DFT results

[DFT (r2SCAN)] GaN in No. 186, I2 stacking fault on (0001), n-type, carrier concentration 10×10²⁰ cm⁻³ (remark: not checked against measurements): fault energy per unit area = 35.6 mJ/m²
[DFT (r2SCAN)] Si in No. 194, (0001) ESF (remark: not checked against measurements): fault energy per unit area = -107 mJ/m², unrelaxed fault energy = -101 mJ/m²
[r2SCAN with an RPA correction] GaSb in No. 216, intrinsic-type stacking fault on the (111) plane: fault energy per unit area = 42.5 mJ/m²
[HSE06 on r2SCAN geometries] I2 stacking fault on (0001) in a random wurtzite Ga0.75In0.25N alloy, no solute redistribution (remark: the same calculation in r2SCAN missed its lab check): stacking fault energy = 75.6 mJ/m²
[HSE06 on r2SCAN geometries] AlN in No. 186, I2 stacking fault on (0001), n-type, carrier concentration 10×10²⁰ cm⁻³ (remark: not checked against measurements): fault energy per unit area = -45.1 mJ/m²
[HSE06 on r2SCAN geometries] PbS in No. 225, (111) coherent twin boundary with a cation twin plane (remark: not checked against measurements): fault energy per unit area = 205 mJ/m²
[PBEsol on r2SCAN geometries] GaNi in No. 221, antiphase domain boundary on (110), R = 1/2[1-11], after in-plane sliding away from the ideal structure (remark: the same calculation in r2SCAN missed its lab check): fault energy per unit area = 184 mJ/m²
[DFT (r2SCAN)] AlSb in No. 216, CTB on (111), twin of rotation type, equibiaxial in-plane tensile strain of 2% (remark: not checked against measurements): fault energy per unit area = 19.0 mJ/m²